Computed values

rhombohedral RuV₂CoO₆ (space group R3), (0001)-plane biaxial strain: +1% by r2SCAN meta-GGA (remark: doubtful: the run may have ended in a false, metastable or unconverged electronic or spin state) → net spin moment 0.37 μ_B/atom
tetragonal ordered NaMnP₀.₅As₀.₅ (space group P4mm), ferromagnetic configuration by revPBE → net spin moment 0.49 μ_B/atom
monoclinic Zn₂Eu₂P₃ (space group C2/m) by PBE+U → net spin moment 2.00 μ_B/atom
monoclinic NbHf₂TiO₈ (space group P2), uniaxial strain ε = +0.75% along [010] by vdW-DF-cx → net spin moment 0.06 μ_B/atom
Sr2RuNbO6 (space group P4/mmm), +2% uniaxial strain along [110], other dimensions held by PW91 → net spin moment 0.13 μ_B/atom
cubic perovskite lanthanum orthochromite by DFT (PBEsol) (remark: not the ground state) → net spin moment 0.60 μ_B/atom
orthorhombic MnCd₂SeTe₂ (space group Imm2), (001)-plane biaxial strain: -1% by DFT (PBEsol) → net spin moment 0.83 μ_B/atom
MoVS4 (space group P-3m1), +0.5% uniaxial strain along [1-100] by PBE+D3(BJ) → net spin moment 0.13 μ_B/atom
rhombohedral BiTiLa₂O₆ (space group R3), at 4 GPa by r2SCAN meta-GGA → net spin moment 0.10 μ_B/atom
monoclinic copper(I) chromite (space group C2/m), (001)-plane biaxial strain: +1% by PBEsol+U → net spin moment 0.00 μ_B/atom
trigonal ordered ReSe₁.₅Te₀.₅ (space group P3m1) by PBE+D3(BJ) → net spin moment 0.06 μ_B/atom
orthorhombic CoLi₃Cs₂O₄ (space group Ibam) by r2SCAN meta-GGA → net spin moment 0.00 μ_B/atom
hexagonal Fe₆LuGe₃Si₃ (space group P6̄m2), +2.4% uniaxial deformation along [0001], cell otherwise fixed by MS2 → net spin moment 0.66 μ_B/atom
cubic CuFeSr₂O₆ (space group Fm3̄m), uniaxial strain ε = +1.2% along [111] by DFT (PBEsol) → net spin moment 0.35 μ_B/atom
Hf3Mo2CrN6 (space group P3m1), +2% uniaxial strain along [11-20] by r2SCAN meta-GGA (remark: not the ground state) → net spin moment 0.19 μ_B/atom
hexagonal VMnS₄ (space group P6̄m2) by PBE+D3(BJ) → net spin moment 0.25 μ_B/atom
V3S2Se4, sheet by DFT (PBEsol) → net spin moment 0.17 μ_B/atom
cubic manganese mononitride (space group Fm3̄m) by WC (remark: not the ground state) → net spin moment 1.30 μ_B/atom
trigonal CoRh (space group P3m1), P3m1 site ordering, fraction of unlike pairs = 12% by WC → net spin moment 0.88 μ_B/atom
Sr2Mn2O5 (space group P4/mmm), spins alternating (100) planes by DFT-LDA → net spin moment 0.01 μ_B/atom
tetragonal Ni₃Co₃FePt (space group P4mm) by DFT (PBE) → net spin moment 1.27 μ_B/atom
SrGd2Pd6P6 (space group Immm) by PBE+U → net spin moment 0.00 μ_B/atom
σ-dinickel diphosphate (space group P2₁/c), (001)-plane biaxial strain: +2% by DFT (PBE) (remark: not the ground state) → net spin moment 0.36 μ_B/atom
trigonal MnLi₂O₂ (space group P3̄m1), uniaxial strain ε = +1.5% along [0001] by SCAN → net spin moment 1.00 μ_B/atom
beta-MnNi by r2SCAN meta-GGA → net spin moment 2.39 μ_B/atom
monoclinic V₂NbHfO₈ (space group C2/m), (100)-plane biaxial strain: +1.2% by RPBE → net spin moment 0.25 μ_B/atom
hexagonal ordered VS₁.₅Se₀.₅ (space group P6̄m2), (0001)-plane biaxial strain: -1.5% by DFT-LDA → net spin moment 0.14 μ_B/atom
MnCoF4 (space group Cmmm), -0.8% uniaxial strain along [100] by DFT (PBEsol) → net spin moment 0.33 μ_B/atom
orthorhombic CoHgO₂ (space group Pna2₁) by r2SCAN meta-GGA → net spin moment 0.00 μ_B/atom
monoclinic VTi₃O₆ (space group Pm), +2% uniaxial deformation along [010], cell otherwise fixed by DFT (PBEsol) → net spin moment 0.02 μ_B/atom
MnNiC2O6 (space group R-3), on the lattice of CoNiC2O6 by vdW-DF-cx → net spin moment 0.30 μ_B/atom
TiFeO3 (space group R3c) by DFT (PBE) → net spin moment 0.80 μ_B/atom